Calculated properties

With vdW-DF-cx, we obtain for hcp Zn [P6_3/mmc] (under an applied pressure of 8 GPa) an electronic density of states near the Fermi level (within about 0.2 eV) of 0.168 states/eV per atom and a mean magnitude of the group velocity on the Fermi surface of 14.60 10⁵ m/s. Calculations on Cs4SeS4 [P-43m] with PBEsol yield a total (electronic + ionic) dielectric constant of 13.1. With PBE, we obtain for MgCdS2 [R3m] (+1.5% biaxial strain in the (10-10) plane) a strain-induced change in total energy of 2.846 meV/atom and an avg. in-plane stress (+ = tension) of 1.195 GPa. Calculations on LuTaO4 [P-4m2] with LDA (remark: doubtful: it includes the strain energy of another functional's geometry) yield an E_form of -3.43 eV per atom. Calculations on Ge2Sb2S5 [Cm] with HSE06 yield a calculated smallest direct gap of 0.565 eV. With PBEsol, we obtain for K3B2Nb3O12 [P31m] (+0.8% biaxial strain in the (0001) plane) an out-of-plane strain ε⊥ for the (0001) orientation of -0.746 %. With PBE, we obtain for InGaAl3P5 [Imm2] (+2.4% isotropic strain within the (010) plane) a calculated smallest direct gap of 1.265 eV. With r2SCAN, we obtain for Hf2ZrTiO8 [C222] a maximum distance from Ti to its first-shell neighbors of 2.041 Å. Calculations on CoPd3Si4 [Pm] with PET-OMat-S (machine-learned potential) yield a bulk modulus of 154 GPa. With Stillinger-Weber (force field), we obtain for Cd6SeSTe4 [P3] (uniaxial [1-100] strain of -2.4%) an average volume per atom of 30.9 Å³/atom. Calculations on PtAgCuAl [Pmmm] (+0.5% uniaxial strain along [010]) with PBEsol yield an average volume per atom of 14.2 Å³/atom. Calculations on Ca3Pd2Ni2Bi8 [Pbam] with PBE yield a magnetic moment per atom of 0.00 μB/atom.